{"compound": "AuPt4Tb", "space_group": "#216", "method": "DFT-PBEsol", "formation energy per atom [eV/atom]": -0.69}